| Compound | Space group | System | Theory | Remark | Result |
|---|---|---|---|---|---|
| 2H-molybdenum diselenide | P6₃/mmc, hexagonal | Pb-on-Mo substitution | r²SCAN+rVV10 | - | nearest-neighbour Pb–Se distance, charge state -2 2.70 Å; lead displacement from the lattice site in the -2 charge state 0.20 Å |
| amorphous In-Ga mixed oxide with a molar In-to-Ga ratio of 3:1 | - | O atom (bonded to 3 In and 1 Ga at 1.86 to 2.33 Å), defect-free, quenched sample 7 | r²SCAN | such values missed their lab check; a learned potential made the glass | ¹⁷O quadrupole coupling constant (C_Q) -2.15 MHz; asymmetry parameter η of the electric field gradient tensor 0.51 |
| gas-phase dissociative electron attachment e⁻ + Ti(NMe2)3(SMe) → Ti(NMe2)2(SMe) + NMe2⁻ | - | - | B2GP-PLYP-D3(BJ)//ωB97X-D3(BJ) | not checked against measurements | E_th (thermochemical, 0 K) 3.24 eV |
| surface reaction CCCHCHCO_ads → CCHCHCC_ads + O_ads on single-crystal Rh(100) | - | - | harmonic transition-state theory on rev-vdW-DF2 | this method missed its lab check on barriers | log10 of the forward rate constant in s⁻¹ at 200 °C 0.9; log10 of the forward rate constant in s⁻¹ at 300 °C 3.1; log10 of the forward rate constant in s⁻¹ at 400 °C 4.5; log10 of the reverse rate constant in s⁻¹ at 300 °C, per site at unit coverages 5.3 |
| outward diffusion of B at the Mo(111) surface | - | 1.9 B atoms/nm², from its most stable site 2.15 to 4.3 Å deep to that up to 2.15 Å deep | rev-vdW-DF2 | not checked against measurements | overall electronic energy barrier (w/o ZPVE) 1.50 eV; shift in activation energy due to zero-point vibrations -0.04 eV; kinetic prefactor (300 °C) 8.9e+12 s⁻¹ |
| hydroxylated wurtzite ZnO(0001) with a bridging OH density of 5.6 × 10¹⁴ cm⁻² | - | C atom (in C4H10AlO; bonded to 3 H and Al) of the adsorbed product of the step O-H* + AlMe2(OiPr) → O-AlMe(OiPr)* + CH4, coverage 0.92 per nm² | r²SCAN on r²SCAN+rVV10 geometries | the slab has an unscreened polarization field; the product may have lower forms | Bader charge on C in the ground state -0.67 e; net Bader charge of the core-ionized carbon atom, core-hole charge included -1.34 e; adsorbate Bader electron gain in the core-hole state (overstates charge transfer) 0.14 |
| ordered Hf₀.₅Zr₀.₅O₂ | Pc, monoclinic | pair made of an Y-on-Hf substitution and a N-on-O substitution, polar orthorhombic phase, Hf and Zr in alternate (001) planes, charge +2, on the O site with 2 Zr at 2.04 to 2.16 Å and 1 Hf at 2.13 Å, atom: Zr with 6 O at 2.09 to 2.24 Å and 1 N at 2.28 Å, 2.2 Å from the defect | r²SCAN | - | ground-state Bader charge of Zr 2.63 e; change in Zr Bader charge relative to the perfect crystal -0.04 e |
| the aqueous equilibrium [Pb(NH3)2(H2O)3]²⁺ + NH3 ⇌ [Pb(NH3)3(H2O)2]²⁺ + H2O | - | - | PBE0-D3(BJ)/SMD//B3LYP-D4 with 12 explicit outer waters | the same calculation in ωB97M-V/SMD missed its lab check; the method's mean absolute error on like measurements is 3.3 log units | log K for binding at 25 °C 1.2 |
| Nb_Cu in the outermost atomic layer of Cu(110) | - | - | RPBE on rescaled rev-vdW-DF2 geometries | the same calculation in rev-vdW-DF2 missed its lab check on pure metals | substitution energy of Nb for Cu relative to bulk Nb and bulk Cu 1.99 eV; solute segregation energy (zero at the corresponding site 3.7 Å deep, negative where this site is more stable) 0.83 eV |
| α-Al2O3 | R-3c | Ca on Al's site, charge +2, spin 3/2, about C3 symmetry, nucleus: Al with 6 O at 1.82 to 1.99 Å, 3.25 Å from the atom with the most spin, mean of 3 alike | HSE06 | the ground state is unsure | e²qQ/h of ²⁷Al 2.73 MHz; η_Q 0.70; atomic spin population (Voronoi partitioning) -0.002 electrons; s-projected spin magnetization within the atom's PAW sphere -0.001 electrons; l = 1 component of the spin population in the atom's PAW sphere -0.002 electrons |
| Au | Fm-3m | cleavage through a sheet of Ni on Au sites in the (111) plane, 3.39 Ni per nm² or 1 per 4 primitive cells of the plane, neutral cell, cut between atomic planes 2.38 Å apart, with Ni in the crystal before cleaving | r²SCAN | - | Ni Bader charge 0.36 e; shortest Ni-Au interatomic distance 2.803 Å; elongation along the sheet normal -0.18 Å |
| rock-salt MgO with 4 Al for Mg and 2 Mg vacancies in 16 formula units | - | lowest arrangement found, stress-free, space group C2/m, pseudocubic axes a ≤ b ≤ c | PBEsol on r²SCAN+rVV10 geometries | not checked against measurements | average Born effective charge of Al along the a axis 3.04 e; average Al Born charge Z* parallel to b 2.72 e; mean Born effective charge Z*_cc of Al 2.74 e; average Born effective charge of Mg along the a axis 1.92 e; average Mg Born charge Z* parallel to b 1.99 e; mean Born effective charge Z*_cc of Mg 1.99 e |
| Al(CH₃)₂Cl* dissociation to Al(CH₃)₂* and Cl* on the Al/Co-terminated CoAl(110) surface at a preadsorbed CH₃ coverage of 6.6 nm⁻² | - | 0.91 nm² cell | rev-vdW-DF2 | this method missed its lab check on clean surfaces' barriers; the barrier may be too high, as the path starts above the reactants' lowest state; the saddle has no imaginary mode on a rigid slab; the layer rearranges into a higher form than its reference, and a lower one may exist; any barrier to entering the layer is left out | energy of the activated complex relative to the reactant in the gas phase 0.25 eV |
| aqueous reaction Si(OH)₂F-NHSiH₃ + H₂F₃⁻ (Si–N scission, SiN_x cluster model) | - | 3 further explicit waters, etchant at 1 mol/L, an alternative to the lowest path found, associative path | LC-ωPBE-D3(BJ)/SMD//B3LYP-D4 | this method missed its lab check; ωB97M-V's Si-N barriers are far below those from measured etch rates | largest free energy barrier at 25 °C measured from the reactants or any preceding minimum 50.0 kJ/mol |
| Li-doped polar orthorhombic Hf₀.₅Zr₀.₅O₂ (Pca2₁) with Li on 6.25% of cation sites and charge-compensating vacancies on 4.69% of O sites | - | stress-free, one quasi-random Hf15Zr15Li2O61 cell, lowest unconstrained path found for polarization reversal in 32 formula units | r²SCAN+rVV10 | the polar phase is strongly distorted | volume per cation site at the transition state 33.51 Å^3; calculated bandgap energy (at the transition state) 4.39 eV |
| titanium disilicide | Cmcm, orthorhombic | vacancy-mediated Ni diffusion, on Si's site, paired with a vacancy of Si, axes a < c < b | PBEsol on r²SCAN geometries | not checked against measurements | E_b(solute–vacancy), with E_b > 0 for attraction -0.22 eV |